We ran DFT-HSE06 on missing O atom near the interface of amorphous SiO2 with amorphous InGaZnO4, atomistic model 2 (0.4 Å deep in a-SiO2, measured from interface 1) (remark: one site in one model; one charge is only metastable; this method missed its lab check) and found that its Fermi level above the amorphous InGaZnO4 VBM at which charge states -1 and -2 have equal formation energy is 3.35 eV.
When V_O–Se complex near the a-Al2O3/a-InGaZnO4 interface (0.2 Å deep in a-InGaZnO4, measured from interface 1) is calculated with HISS (remark: one site in one model; the glass itself may hold the carrier; the passivant doesn't stay bonded at the defect; includes a wider rearrangement of the stack; its depth differs with its charge; the same calculation in HSE06 missed its lab check), the Fermi level above the amorphous InGaZnO4 VBM at which charge states +4 and +2 have equal formation energy is 2.79 eV.